Calculated properties

1. ordered Mg0.5Hg0.5Se (P1): HLE17 calculated largest gap near E_F 1.489 eV, calculated electronic gap between occupied and empty levels 1.489 eV
2. Cd1 Ge1 Li2 Se3 Te1 (Cm): hybrid DFT (HSE06) lattice parameter along the a axis 8.457 angstrom, lattice parameter b 8.302 angstrom, c-axis lattice parameter 7.232 angstrom, calculated density 4.487 g cm⁻³, average nearest-neighbor distance 2.471 angstrom, average distance from Li to its 4 nearest neighbors 2.577 angstrom
3. ordered Cs0.2Rb0.8Br (I4/mmm), (110)-oriented surface, 3.5 Å film: DFT (r2SCAN) conduction band minimum below the vacuum level 1.0 eV
4. cadmium telluride (I4/m): hybrid DFT (HSE06) calculated energy band gap 1.7 eV [observed: CdTe (F-43m): band gap 1.45 eV (298 K)]
5. Ba5 Mg1 (P4/mmm), (110)-oriented surface, 12.3 Å film: r2SCAN+D3(BJ) surface energy γ 0.4 J m-2
6. K1 La1 O6 Ti2 (P4/mmm), neutral Li in an interstitial position (Li_i), 40-atom cell, from the pure elements: MACE-MPA-0 (machine-learned potential) defect formation enthalpy ΔH_f 0.3 eV
7. Cu3 Ni1 Te4 (P-43m): DFT (r2SCAN) density of states within about 0.4 eV of the Fermi energy 0.707 states/eV per atom, isotropic shear modulus μ (Hill approximation) 11.84 GPa, Young's modulus (Voigt–Reuss–Hill average) 31.43 GPa, elastic tensor component C11 40.77 GPa, elastic tensor component C12 25.12 GPa, elastic tensor component C44 15.63 GPa
8. ordered PbSe0.25Te0.75 (Pm), Sn substituting for Pb (Sn_Pb) (site 3 of 4), 1 in 16: DFT-PBEsol calculated electronic gap between occupied and empty levels 0.000 eV
9. ordered MoS0.5Te1.5 (Pmm2): CAM-B3LYP calculated largest gap near E_F 3.132 eV, calculated electronic gap between occupied and empty levels 3.132 eV
10. EuFe2Si2 (I4/mmm): DFT-PBEsol (remark: doubtful) lattice parameter along the a axis 3.925 angstrom, c-axis lattice parameter 9.770 angstrom, calculated density 7.057 g cm⁻³, average nearest-neighbor distance 2.420 angstrom, smallest interatomic separation 2.256 angstrom
11. Fe1 Si2 Zr6 (P31m), In substituting for Si (In_Si), 1 in 6: hybrid DFT (HSE06) (remark: doubtful: the cells may differ in a second way, such as a distortion that only some of them made, so their differences needn't come from the stated change) density of states within about 0.4 eV of the Fermi energy 0.657 states/eV per atom
12. SrMg6La5 (Immm): DFT (r2SCAN) lattice parameter along the a axis 5.670 angstrom, lattice parameter b 8.021 angstrom, c-axis lattice parameter 17.00 angstrom, calculated density 3.986 g cm⁻³, average nearest-neighbor distance 3.433 angstrom, smallest interatomic separation 3.408 angstrom
13. Mo9 Ta2 (P-1), (001)-oriented surface, 13.6 Å film: hybrid DFT (HSE06) (remark: doubtful: it includes the strain energy of another functional's geometry) surface energy γ 3.8 J m-2
14. Cu2 Mn1 Ni1 (P4/mmm), neutral Cu vacancy defect (v_Cu), 32-atom cell, from the pure elements: PET-OMat-S (machine-learned potential) defect formation enthalpy ΔH_f 1.3 eV
15. orthorhombic strontium zirconate (Pnma): hybrid DFT (HSE06) lattice parameter along the a axis 5.826 angstrom, lattice parameter b 8.191 angstrom, c-axis lattice parameter 5.779 angstrom [observed: a = 4.101 Å (perovskite, on the paper's own axes)]
16. C1 Rh3 Sc1 (Pm-3m), Mg substituting for Sc (Mg_Sc), 1 in 8: DFT-PBEsol energy of substitution 1.2 eV
17. chalcopyrite zinc silicon phosphide (I-42d): HISS calculated largest gap near E_F 2.283 eV, calculated electronic gap between occupied and empty levels 2.283 eV [observed: band gap 2.1 eV (chalcopyrite)]
18. Bi4 Sb1 Y5 (I4/m): DFT (r2SCAN) average volume per atom 31 A^3/atom
19. Pd5Sn, (110) film, about 9 Å thick ({111} on the underlying cubic axes), with Cu for the outermost Pd: DFT (r2SCAN) density of states within about 0.2 eV of the Fermi energy 0.376 states/eV per atom
20. Cu3 O4 Y1 (Pm-3n), neutral Y vacancy defect (v_Y), 32-atom cell: DFT (r2SCAN) density of states within about 0.4 eV of the Fermi energy 0.444 states/eV per atom
21. Mo1 N12 W1 Zr6 (Cm): hybrid DFT (HSE06) enthalpy of mixing ΔH_mix from the Cmc21 end members Zr3WN6 and Zr3MoN6 0.082 meV atom⁻¹
22. SrPd2ZnGa (I-4m2), neutral Ga interstitial, 25-atom cell, from the pure elements: hybrid DFT (HSE06) (remark: doubtful: it includes the strain energy of another functional's geometry) defect formation enthalpy ΔH_f 0.9 eV
23. Hg1 S1 Se2 Zn2 (Cm): DFT-PBEsol B_0 64 GPa
24. gallium vanadate (Cmcm): r2SCAN+rVV10 directionally averaged hole effective mass (harmonic mean) 1.742 m₀